Simulation summary

compound, symmetry, system, functional, remark, result
Ti(NH3)I4(ads) → Ti(NH3)I3(ads) + I(ads) on TiN(100) with mixed N/Ti termination, -, -, r2SCAN+rVV10//rev-vdW-DF2, this method puts whole depositions too far uphill, reaction energy with each species adsorbed separately 0.18 eV
gas-phase reaction AlClF2 → AlF2 + Cl, -, -, r2SCAN-D4//PBE0-D3(BJ), not checked against measurements, ΔH_rxn at 298 K 477.6 kJ mol⁻¹
"SiO2(101) (α-cristobalite, single SiOH: 4.9 nm⁻²)", -, "O atom (in C3H9O3Si; bonded to 2 O) of the adsorbed product of the step O-SiMe3* + O3 → O-SiMe2(OOOMe)* (earlier: SiMe3(NMe2) binds at O-H and loses NMe2 as HNMe2), surface coverage 0.61 nm⁻²", r2SCAN ΔSCF on r2SCAN+rVV10 geometries, "its lab check passed, but had no case like this; the product may have lower forms", ΔBE_initial(O 1s) vs. substrate peak 3.60 eV
zinc-blende gallium monoarsenide, -, "point defect Na_Ga, charge -2, atom: As with 3 Ga at 2.39 Å and 1 Na at 2.60 Å, 2.6 Å from the defect", HSE06 ΔSCF on r2SCAN geometries, such values missed their lab check; one k-point can split like atoms by about 0.3 eV, ΔE_B(As 3d) relative to the perfect crystal -1.24 eV
gas-phase reaction [Cd(OMe)2]2 → 2 Cd(OMe)2, -, -, a collision-limit estimate on ωB97M-V//PBE0-D3(BJ), not checked against measurements, log₁₀ of the upper-bound high-pressure-limit rate coefficient in s⁻¹ at 200 °C 0.8; log₁₀ of the upper-bound high-pressure-limit rate coefficient in s⁻¹ at 300 °C 3.9; log₁₀ of the upper-bound high-pressure-limit rate coefficient in s⁻¹ at 400 °C 6.0
clean Si(001)-(2×1) surface, -, "band of the antisymmetric Si-Cl stretch of Cl bonded to Si (one mode per cell) at the reacting site after the step SiH2Cl2(g) → SiHCl2* + H* (at the two atoms of one dimer (bare Ge and bare Ge)), cell covering 2.4 square nanometres", GGA-PBEsol, not checked against measurements; the product may have lower forms, surface-normal component of the infrared intensity per cell 0.3 km/mol
pristine Ru(0001), -, "surface Ru atom (bonded to 9 Ru, and to 2 Si of the adsorbate; 0.1 Å above the adsorbate-free surface's top heavy atom) beside reacted Si2Cl6 (split into ClSi (on Ru), 3 × Cl (on Ru) and Cl2Si (on Ru)), surface coverage 0.99 nm⁻²", RPBE ΔSCF on r2SCAN+rVV10 geometries, "its lab check passed, but had no case like this; other products may be lower", Ru 3d5/2 core-level binding energy relative to E_F (calibrated against one experimental peak) 279.70 eV; Ru 3d5/2 chemical shift referenced to the substrate's own Ru 3d5/2 line -0.29 eV
indium gallium zinc oxide, P2/m, "N_O–Si_Ga center, Ga and Zn ordered in rows, charge +1, spin 1/2, on the O site with 2 Ga and 2 Zn at a mean 2.03 Å, about C1 symmetry, nucleus: In with 6 O at 2.13 to 2.28 Å, 3.26 Å from the atom with the most spin", HSE, the isotropic part lacks core polarization, smallest-magnitude principal value of the ¹¹⁵In hyperfine tensor -13.2 MHz; intermediate-magnitude principal value of the ¹¹⁵In hyperfine tensor -13.5 MHz; ¹¹⁵In HFC tensor principal value of greatest magnitude -14.2 MHz
Cu4Na3S4, Pbam, "r²SCAN geometry, c < a < b setting", PBEsol + Boltzmann transport with a constant relaxation time, "the same calculation in r2SCAN missed its lab check on Hall coefficients for a constant mean free path; the mean Hall coefficient's sign depends on the scattering that is assumed; so anisotropic that a polycrystal's value can lie far from the mean; numerically unsure, as it hardly conducts in one direction", "weak-field ordinary Hall coefficient at 295 K with the magnetic field along the a axis -3.74 ×10⁻¹⁰ m³/C; normal Hall coefficient at 295 K (low field along b, negative for n-type conduction) -9.91 ×10⁻¹⁰ m³/C; initial slope dρ_H/dB of the ordinary Hall resistivity at 295 K for B ∥ c (negative if electron-like) 9.99 ×10⁻¹⁰ m³/C; direction-averaged ordinary low-field Hall coefficient R_H at 295 K (negative for electrons) -1.22 ×10⁻¹⁰ m³/C"
clean monoclinic HfO2(-111) surface, -, "surface Hf atom (bonded to 6 O, and to N of the adsorbate; 0.9 Å below the adsorbate-free surface's top heavy atom; one of 3 alike) beside the adsorbed product of the step Hf(NMe2)4 → Hf(NMe2)3* + NMe2*, surface coverage 0.76 nm⁻²", r2SCAN on r2SCAN+rVV10 geometries, the product may have lower forms, "ground-state Bader charge of Hf 2.61 e; Bader charge on Hf in the core-hole state, including the charge of the hole 2.72 e; initial-state ΔBE(Hf 4f7/2) range across like atoms (max − min) 0.27 eV"
gas-phase ion-pair formation e⁻ + GaMe(NHMe) → Ga(NHMe)⁺ + CH3⁻ + e⁻, -, -, r2SCAN-D4//ωB97X-D3(BJ), not checked against measurements, thermodynamic threshold energy at 0 K 9.04 eV
gaseous WCl4(NH2), -, name: amidotetrachlorotungsten, ωB97X-D3(BJ), -, largest Cl–W–N bond angle 115 degrees
rs-GaN with 33.3 cation% Mg and 16.7 cation% Ta, -, "fully relaxed, single Ga24Mg16Ta8N48 SQS", HSE06 on r2SCAN+rVV10 geometries, this method missed its lab check, theoretical bandgap (counting any defect levels) 2.56 eV
M-phase (P21/c) HfO2 (001) film with 6 layers of metal ions and vacuum on both sides, -, "2×1 cell, bare, doped with 2 Al for Hf and 1 O vacancy per 53 Å² cell, dopants in the second cation layer", one-shot HSE06 on r2SCAN+rVV10 orbitals and geometries, the same calculation in r2SCAN+rVV10 missed its lab check, segregation energy E_seg relative to the slab centre (negative = favourable) -0.426 eV per Al
wurtzite zinc monoxide, -, "Cu_Zn–V_O center, charge +2, spin 1/2, about Cs symmetry, nucleus: Zn with 4 O at 1.95 to 2.01 Å, 3.15 Å from the atom with the most spin, mean of 2 alike", PBEsol on HSE06 geometries, the isotropic part lacks core polarization, isotropic hyperfine coupling constant of ⁶⁷Zn -0.87 MHz; b(⁶⁷Zn) (hyperfine convention A∥ = a + 2b) 1.58 MHz
zinc-blende GaP, F-43m, interstitial Ti, r²SCAN, -, Bader charge of the Ti atom in charge state +3 1.43 e; Bader charge of the Ti atom in charge state +2 1.31 e; Bader charge of the Ti atom in charge state +1 1.14 e; Bader charge of the Ti atom in charge state 0 1.08 e; Bader charge of the Ti atom in charge state -1 1.04 e
bilayer of WSSe (S-W-Se from the bottom) on WSe2 midway between AbA BcB and AbA CaC stacking, -, "anion positions in capital letters, lowest plane first, strained to remove the lattice mismatch", LDA, not checked against measurements, ΔE relative to AbA BcB stacking 23.80 meV per unit cell; van der Waals gap (distance between facing atomic planes) 3.125 Å; electrostatic potential step Δφ across the slab (vacuum above minus below) 602.0 mV
alpha-aluminum(III) oxide, -, "point defect C_O, relaxed off-site C, interstitial–vacancy-like configuration, defect charge +4", r²SCAN, -, C off-site displacement Δr 1.38 Å
reaction CH3C(O)NCH* + O* → CH3C(O)NC* + OH* on the Cu(111) surface, -, -, RPBE//rev-vdW-DF2, -, E_act vs. separately adsorbed reactants 0.48 eV
SiH4 adsorbate on a clean InP(110) substrate, -, "intact molecule, surface coverage 0.68 nm^-2", RPA@PBEsol//r2SCAN+rVV10, not checked against measurements, adsorbate binding energy E_b (more negative = stronger binding) -0.24 eV
gaseous PMe2(OSiMe3), -, name: dimethyl(trimethylsiloxy)phosphine, ωB97M-V//ωB97X-D3(BJ), -, energy change of the cation on relaxation from the neutral geometry -0.90 eV
CCHC(ads) on N-precovered Rh(111) with an N areal density of 4.0 × 10^14 cm⁻², -, 1.01 nm² of surface per periodic cell, r2SCAN+rVV10//rev-vdW-DF2, the same calculation in rev-vdW-DF2 missed its lab check on clean surfaces; the slab's lower magnetic state isn't used, "formation energy referenced to gas-phase CH4 and H2 4.75 eV; E_ads − E_ads(clean surface), positive if weaker 0.60 eV"
individual Pt adatom on the (111) face of platinum, -, -, GGA-PBEsol, the same calculation in r2SCAN+rVV10 missed its lab check on barriers, minimum activation energy for surface diffusion by hopping 0.335 eV
CH3CHCHC(CH3)O adsorbed on the Al-terminated θ-CuAl2(001) surface, -, -, rev-vdW-DF2, this method missed its lab check on binding energies, harmonic Gibbs free energy of adsorption at 10 Pa and 200 °C -0.91 eV; harmonic Gibbs free energy of adsorption at 10 Pa and 300 °C -0.61 eV; harmonic Gibbs free energy of adsorption at 10 Pa and 400 °C -0.31 eV
β-Si3N4(0001) with 6.0 NH2 and 6.0 NH per nm², -, "C atom (in C3H7Cl2Si; bonded to 2 H and 2 C) of the adsorbed product of the step N-H* + Si(nPr)Cl3 → N-Si(nPr)Cl2* + HCl, coverage 0.67 per nm²", HSE06 ΔSCF on r2SCAN+rVV10 geometries, not checked against measurements; the product may have lower forms, core-level C 1s binding-energy shift (relative to C bonded to 2 H and 2 C in gaseous Si(nPr)Cl3) -1.92 eV
β-gallium sesquioxide, C2/m, "point defect As_O, at the O site with 3 Ga neighbors (average distance 1.91 Å), spin moment 0 μB in the +1 charge state and 1 μB in the 0 charge state, with the +1 charge state in a metastable structure", HSE, "a lower electronic state was found; one charge is never the lowest (negative U); one vibration describes it poorly; from an extrapolated curve; such barriers missed their lab check, and real ones can be far lower", Marcus barrier height for electron trapping at the defect with charge +1 0.04 eV
non-crystalline In–Ga–Zn oxide with [In]:[Ga]:[Zn] = 10:1:1, -, "In atom (bonded to 6 O; to 4 O without the defect; 3.44 Å from the defect) at an O vacancy (charge +2; the missing O was bonded to 3 In; nearest metals In at 1.7 Å, In at 2.3 Å, In at 2.4 Å, In at 3.1 Å and In at 3.3 Å)", r²SCAN, "such values missed their lab check, which had only other elements; a learned potential made the glass; includes a lasting rearrangement of the glass", nuclear quadrupole interaction constant C_Q(¹¹⁵In) -264 MHz; EFG asymmetry parameter η 0.81
N_O in amorphous In-Ga-Zn-O (In:Ga:Zn = 2:2:1), -, "O site, host d(O–In) = 2.10, 2.11, 2.16, 2.65 Å, E_F = E_CBM, μ = ½E(N2) and ½E(O2)", HISS, "a learned potential made the glass; not checked against measurements, and a related check on crystals missed; a single hole may be bound too weakly; one site in one model", formation energy of the defect in the 0 charge state 4.81 eV
gas-phase reaction SnCl3(NiPr2) → SnHCl3 + iPrN=CMe2, -, -, PBE0-D3(BJ), -, "imaginary frequency of the transition state (absolute value) 919 cm⁻¹; r‡(C···H), breaking 1.714 Å; r‡(Sn···N), breaking 2.126 Å; R_TS(Sn-H) for bond formation 1.896 Å"
the reaction HI* → H* + I* on Mo(110) precovered with 10.7 O per nm², -, 1.12 nm² cell, optB88-vdW//rev-vdW-DF2, the same calculation in rev-vdW-DF2 missed its lab check on clean surfaces' barriers; the layer has a lower arrangement that the search missed; the saddle is mainly another motion than the bond's breaking, activation barrier relative to the adsorbed reactant 0.31 eV
FE ZrO2(111) (Pca2_1) between V-terminated VN(111) plates with no voltage across them, -, "6 cation layers, rock-salt VN strained to match the film, abrupt interfaces, single domain, polarization referenced to cubic fluorite", r2SCAN+rVV10, the same calculation in HSE06 missed its lab check; the electrode is strained by up to 6.5%; an electrode reconstructed; the film became distorted at an interface, electron Schottky barrier height with polarization pointing away from the interface 0.71 eV; φ_Bn at the interface where P points from the film into the electrode 1.02 eV; hole barrier Φ_h at the interface with negative bound polarization charge 3.66 eV; p-type SBH (polarization into the interface) 3.35 eV
isolated neutral K–Re atom pair, -, "lowest-energy electronic solution found, vs. two non-interacting atoms", scalar-relativistic CCSD(T), not checked against measurements, potential energy of interaction with the atoms 0.45 Å apart 2645.2 eV; potential energy of interaction with the atoms 0.5 Å apart 1899.8 eV; potential energy of interaction with the atoms 0.6 Å apart 1051.0 eV; potential energy of interaction with the atoms 0.7 Å apart 617.9 eV; potential energy of interaction with the atoms 0.8 Å apart 371.5 eV; potential energy of interaction with the atoms 0.9 Å apart 228.5 eV